Calculated properties

## Nb2MnSi3 (P6_3/mmc)
r2SCAN + SOC results
magnetic anisotropy energy density: -0.020 MJ/m³
MCA energy: -0.0099 meV per magnetic atom

## Fe3Co2 (I4/mmm)
r2SCAN + SOC results
magnetic anisotropy energy density: 0.036 MJ/m³
MCA energy: 0.0026 meV per magnetic atom
measured: Fe0.6Co0.4 (alloy): magnetic anisotropy constant = 0.0045 MJ/m³ (293 K, K1; composition in %)

## BiSb3Te3S3 (Cm), holes
r2SCAN + SOC results
remark: The undoped crystal's own electrons and holes change the coefficient by 10 μV/K or more up to 10¹⁸ per cm³ at 300 K, up to 10¹⁹ at 600 K and up to 10¹⁹ at 900 K, and the second set's often at heavier doping and lower temperature too. Those values hang on the gap, and on giving electrons and holes the same relaxation time. r2SCAN usually makes a gap too narrow. HSE06 gives these bands a gap of 0.27 eV
Seebeck coefficient at 900 K and a carrier concentration of 1e+18 cm⁻³: 1 uV/K
Seebeck coefficient at 900 K and a carrier concentration of 1e+21 cm⁻³: 100 uV/K

## Ni3VSe3S (R3m)
r2SCAN + SOC results
magnetic anisotropy energy density: -0.30 MJ/m³
MCA energy: -0.097 meV per magnetic atom

## CaAg2F6 (P-1)
r2SCAN+rVV10 results
net magnetic moment μ: 0.00 μB per atom

## BaIr2PdGa4 (R-3m)
DFT-r2SCAN results
magnitude of e²qQ/h at the Ir site: 39.9 MHz
highest Ir NQR frequency: 20.0 MHz

## Ba2PtZrO6 (Fm-3m), Nb atom occupying a Zr lattice site, in the growth that favours it most
r2SCAN with HSE06 band edges results
remark: further charges may be stable
formation energy for EF in the middle of the band gap: 0.52 eV

## Sr2Al6O11 (Pnnm), conduction-band electrons
r2SCAN + SOC results
maximum power factor divided by relaxation time at 300 K: 2.8 ×10¹⁰ W/(m K² s)
maximum power factor divided by relaxation time at 600 K: 7.4 ×10¹⁰ W/(m K² s)
maximum power factor divided by relaxation time at 900 K: 12 ×10¹⁰ W/(m K² s)